First-principles data

gaseous AsOCl3⁻, doublet, anion of: trichlorooxoarsenic; ωB97X-D3(BJ); r(As-O): 1.615 Å; shortest distance from the central arsenic atom to a ligand chlorine atom: 2.247 Å; center-to-ligand d_max(As–Cl): 2.376 Å; minimum bond angle θ(Cl–As–Cl): 100 °; largest angle subtended at As by two Cl atoms: 130 °; angle subtended at As by Cl and O: 108 °